Calculated properties

CdI2-type PdTe$_{2}$ was studied in rev-vdW-DF2, where its heat of formation equals -0.34 eV/atom. In the lab, it shows a formation enthalpy of -75.75 kJ/mol, or -0.2617 eV/atom (298.15 K, solution calorimetry).